DFT results

- the gas-phase reaction Cu(acac)(CO) → Cu(acac) + CO, acac: acetylacetonato: a collision-limit estimate on r2SCAN-D4//PBE0-D3(BJ) (remark: not checked against measurements) log10 of an upper bound on the high-pressure rate constant in s⁻¹ (200 °C) -4.6, log10 of an upper bound on the high-pressure rate constant in s⁻¹ (300 °C) -0.7, log10 of an upper bound on the high-pressure rate constant in s⁻¹ (400 °C) 2.0
- the gas-phase reaction BH3(PMe3) → BH3 + PMe3: a collision-limit estimate on CCSD(T)//PBE0-D3(BJ) (remark: not checked against measurements) log10 of an upper bound on the high-pressure rate constant in s⁻¹ (200 °C) 0.4, log10 of an upper bound on the high-pressure rate constant in s⁻¹ (300 °C) 3.3, log10 of an upper bound on the high-pressure rate constant in s⁻¹ (400 °C) 5.4
- gas-phase reaction Zr(OEt)4 → Zr(OEt)3 + OEt: a collision-limit estimate on ωB97M-V//PBE0-D3(BJ) (remark: not checked against measurements) log10 of an upper bound on the high-pressure rate constant in s⁻¹ (200 °C) -30.2, log10 of an upper bound on the high-pressure rate constant in s⁻¹ (300 °C) -21.1, log10 of an upper bound on the high-pressure rate constant in s⁻¹ (400 °C) -14.7
- gas-phase reaction AlMe2(NEt2) → AlMe(NEt2) + Me: a collision-limit estimate on ωB97M(2)//PBE0-D3(BJ) (remark: not checked against measurements) log10 of an upper bound on the high-pressure rate constant in s⁻¹ (200 °C) -20.7, log10 of an upper bound on the high-pressure rate constant in s⁻¹ (300 °C) -13.9, log10 of an upper bound on the high-pressure rate constant in s⁻¹ (400 °C) -9.1